GGA-PBE predicts that Te2Ta2Se9 (Fdd2, No. 43) has a calculated VBM–CBM gap of 0.38 eV.

MACE-MPA-0 (machine-learned potential) gives Co2CdO3 (I-4m2, No. 119) (remark: not the ground state) a minimum optical phonon frequency ω_min at the Γ point (imaginary modes negative) of 70.20 cm^-1.

GGA-PBE predicts that TiHfLaLiO6 (F-43m, No. 216) has a heat of formation of -3.04 eV atom⁻¹.

GGA-PBEsol gives ordered Sn1.5Ge0.5SiN4 (Imm2, No. 44) (+2.25% shear deformation between [001] and [010]) an average nearest-neighbor distance of 1.948 Å, a shortest bond length from Sn to its first coordination sphere of 2.015 Å and a largest Sn–ligand distance in the first coordination shell of 2.162 Å.

Measurements on KF (Fm-3m) find a shear modulus of 16 GPa, a Young's modulus of 41 GPa, a C11 of 64.8 GPa (NaCl type, single crystal, 300 K, adiabatic), a C12 of 14.6 GPa (NaCl structure, single crystal, 298 K, adiabatic, ultrasonic) and a C44 of 12.5 GPa (rocksalt). SCAN gives rock-salt KF an arithmetic mean of the Voigt and Reuss shear moduli of 19.04 GPa, an aggregate Young's modulus Y (VRH) of 48.88 GPa, a stiffness matrix element C11 of 83.64 GPa, a stiffness matrix element C12 of 14.76 GPa and a stiffness matrix element C44 of 12.51 GPa.

revPBE gives ZnPb2S2Se (P3m1, No. 156) a calculated minimum vertical band gap of 0.974 eV.

r2SCAN meta-GGA predicts that ZnS3 (P-4m2, No. 115) (remark: doubtful: it includes the strain energy of another functional's geometry) has a heat of formation of -0.06 eV atom⁻¹.

GGA-PBE gives ordered Sr0.5Ba0.5TiO3 (P4/mmm, No. 123) a volume per atom of 12.6 Å³ per atom.

RPBE predicts that NbRuSr2O6 (C2/m, No. 12) (biaxially strained by +0.8% in the (001) plane) has a total magnetic moment per atom of 0.10 Bohr magnetons per atom.

GGA-PBEsol gives AlInO3 (R32, No. 155) (biaxially strained by +0.8% in the (11-20) plane) an elastic strain energy of 1.259 meV atom⁻¹ and a mean in-plane stress (negative in compression) of 2.570 GPa.

In the lab, unstrained Ni0.75Au0.25 (alloy, Fm-3m) shows a saturation moment per atom of 0.32 μB (quenched solid solution, from saturation magnetisation extrapolated to 0 K). DFT-LDA predicts that AuNi3 (R-3m, No. 166) (+2.25% shear deformation between [1-100] and [11-20]) has a total magnetic moment per atom of 0.43 Bohr magnetons per atom.

DFT-LDA predicts that Zn2MgSe3 (Imm2, No. 44) (remark: without LO-TO splitting) has a maximum zone-center phonon frequency (no LO-TO splitting) of 302 cm^-1.

rVV10 gives InN (F-43m, No. 216) an energy relative to wurtzite of 6.80 meV atom⁻¹.

r2SCAN meta-GGA gives TlFe3Te3 (P6_3/m, No. 176) (+2% uniaxial deformation along [0001]) a density of electronic states g(E) within roughly 0.4 eV on either side of the Fermi level of 0.649 states/eV per atom, a spin polarisation near the Fermi level of -0.70 % and a highest spin magnetic moment among all atomic sites of 2.476 Bohr magnetons.

PBE+D3(BJ) gives ordered SnS1.5Se0.5 (Cm, No. 8) (under 1.5 GPa) (remark: doubtful) an electron effective mass m* of 0.29 m_e.

r2SCAN meta-GGA gives antifluorite Li2Te (Fm-3m) a calculated minimum vertical band gap of 3.827 eV.